Crystal; System; Theory; Remark; Result
As vacancy with 2 added F near the interface of Al2O3 on As-terminated In0.5Ga0.5As(001); interface 1 (Al2O3 on the upper As-terminated In0.5Ga0.5As(001) face), 1.1 Å into the In0.5Ga0.5As; HISS; "one site in one model; not checked against measurements"; "−ΔE for the capture of 2 free F atoms, with q = +1 before and after capture 11.26 eV; −ΔE for the capture of 2 free F atoms, with q = 0 before and after capture 11.21 eV; −ΔE for the capture of 2 free F atoms, with q = -1 before and after capture 11.64 eV; binding energy relative to 2 atomic F (positive if bound), EF = 0 at the In0.5Ga0.5As VBM 10.48 eV; E_bind (positive = bound) referenced to 2 F atoms in vacuum, EF = (E_VBM + E_CBM)/2 of In0.5Ga0.5As 11.26 eV; Eb relative to 2 isolated F atoms (Eb > 0 if bound), EF at the conduction band minimum of In0.5Ga0.5As 11.26 eV"
near-interface O vacancy complexed with 2 F atoms at Si4O5N2/Si(001); depth in a-Si4O5N2 = 4.7 Å, relative to interface 1; DFT (r2SCAN); "one site in one model; its depth differs with its charge; not checked against measurements"; "−ΔE for the capture of 2 free F atoms, with q = 0 before and after capture 12.87 eV; Eb relative to 2 isolated F atoms (Eb > 0 if bound), EF at midgap of Si 12.87 eV; binding energy relative to 2 free F atoms (positive if bound), Fermi level at the CBM of Si 12.87 eV"
oxygen vacancy with 2 incorporated fluorine atoms near the interface of amorphous HfO2 on amorphous Al2O3; depth in a-Al2O3 = 0.1 Å, relative to interface 1; HISS; "one site in one model; a nearby site is lower; a lower state of another sort isn't counted; includes a wider rearrangement of the stack; its depth differs with its charge; not checked against measurements"; −ΔE for the capture of 2 free F atoms, with q = +1 before and after capture 10.54 eV
As vacancy complexed with 2 F near the Al2O3/Ga-terminated GaAs(001) heterointerface; GaAs side, 1.7 Å from interface 1, i.e. the upper (001) face of GaAs with cation termination meeting Al2O3; hybrid DFT (HSE06); "one site in one model; the defect moves or rebonds away from this site; includes a wider rearrangement of the stack; not checked against measurements"; −ΔE for the capture of 2 free F atoms, with q = 0 before and after capture 9.56 eV
N vacancy decorated with 2 F atoms in the interfacial region of Si3N4 on the polar faces of GaN; depth 1.2 Å in a-Si3N4 from interface 1 with the Ga face (0001) of GaN; DFT (r2SCAN); "one site in one model; not checked against measurements"; "−ΔE for the capture of 2 free F atoms, with q = +1 before and after capture 10.51 eV; binding energy relative to 2 atomic F (positive if bound), EF = 0 at the GaN VBM 10.02 eV; E_bind (positive = bound) referenced to 2 F atoms in vacuum, EF = (E_VBM + E_CBM)/2 of GaN 10.51 eV; Eb relative to 2 isolated F atoms (Eb > 0 if bound), EF at the conduction band minimum of GaN 10.22 eV"
V_O–2F complex near the o-Hf0.5Zr0.5O2(100)/a-Al2O3 interface; depth in a-Al2O3 = 0.0 Å, relative to interface 1; hybrid DFT (HSE06); "one site in one model; a lower structure may be missing; not checked against measurements"; binding energy (positive if bound) relative to 2 free F atoms (Fermi level at mid-gap of orthorhombic Hf0.5Zr0.5O2) 8.39 eV